Calculated properties

Compound	System	Functional	CQ(⁶⁹Ga) [MHz]	Site spin magnetisation (Voronoi-cell integration) [electrons]
wurtzite GaN	Rh interstitial defect (Rhᵢ), charge +1, spin 1, about C3v symmetry, nucleus: Ga with 4 N at 1.92 to 2.02 Å and 1 Rh at 2.60 Å, 2.6 Å from the atom with the most spin, mean of 3 alike	PBEsol on HSE06 geometries	-17.7	-0.002